Simulation summary

Compound & Case & Theory & Remark & Segregation energy relative to a substitutional site in bulk Ru (negative = favorable segregation) [eV] \\
\hline
Sb at the symmetric [1-210] tilt grain boundary with (10-12) boundary plane in hcp Ru & substituting for Ru 2.9 Å from the boundary plane, one solute atom per 0.69 nm² & r²SCAN & this method missed its lab check & -0.25 \\